First-principles data

HfMn6GaGe5 [P6mm] | DFT (r2SCAN) | cell volume per atom 14 Å^3/atom
Sc4NIBr4 [C2/m] | r2SCAN+rVV10 | cell volume per atom 23 Å^3/atom
SrCaPb2Cl8 [P2/m] | r2SCAN+rVV10 | cell volume per atom 31 Å^3/atom
MnCo2NiGa4 [R-3m] | DFT (r2SCAN) | cell volume per atom 12 Å^3/atom